DFT results

r²SCAN predicts that Na2SeO3 (P21/c) has a mean Bader basin volume V$_{Bader}$ of Na of 8.5 Å3, a mean Bader basin volume V$_{Bader}$ of Se of 15.2 Å3 and a mean Bader basin volume V$_{Bader}$ of O of 16.7 Å3. r²SCAN gives CrPd$_4$Cu intermetallic (P4/mmm, #123) a mean Bader basin volume V$_{Bader}$ of Cr of 10.7 Å3, a mean Bader basin volume V$_{Bader}$ of Pd of 15.8 Å3 and a mean Bader basin volume V$_{Bader}$ of Cu of 10.9 Å3. r²SCAN gives ScMg3Zr2 (C2/m) a mean Bader basin volume V$_{Bader}$ of Sc of 16.7 Å3, a mean Bader basin volume V$_{Bader}$ of Mg of 16.3 Å3 and a mean Bader basin volume V$_{Bader}$ of Zr of 34.4 Å3. r²SCAN predicts that CaSnGe$_2$O$_6$ (C2/c, #15) has a mean Bader basin volume V$_{Bader}$ of Ca of 12.1 Å3, a mean Bader basin volume V$_{Bader}$ of Sn of 20.9 Å3, a mean Bader basin volume V$_{Bader}$ of Ge of 8.3 Å3 and a mean Bader basin volume V$_{Bader}$ of O of 15.5 Å3. r²SCAN predicts that Y5Au2Sb (I4/mcm) has a mean Bader basin volume V$_{Bader}$ of Y of 18.8 Å3, a mean Bader basin volume V$_{Bader}$ of Au of 35.9 Å3 and a mean Bader basin volume V$_{Bader}$ of Sb of 44.1 Å3. r²SCAN gives Hf$_2$ZrSn intermetallic (P4/mmm, #123) a mean Bader basin volume V$_{Bader}$ of Hf of 19.9 Å3, a mean Bader basin volume V$_{Bader}$ of Zr of 18.4 Å3 and a mean Bader basin volume V$_{Bader}$ of Sn of 29.0 Å3. r²SCAN gives MgPd$_{12}$In$_3$ intermetallic (P4/mmm, #123) a mean Bader basin volume V$_{Bader}$ of Mg of 5.4 Å3, a mean Bader basin volume V$_{Bader}$ of Pd of 17.0 Å3 and a mean Bader basin volume V$_{Bader}$ of In of 14.5 Å3. r²SCAN predicts that Sc2Pd4InSn (R-3m) has a mean Bader basin volume V$_{Bader}$ of Sc of 10.5 Å3, a mean Bader basin volume V$_{Bader}$ of Pd of 20.4 Å3, a mean Bader basin volume V$_{Bader}$ of In of 17.8 Å3 and a mean Bader basin volume V$_{Bader}$ of Sn of 19.3 Å3.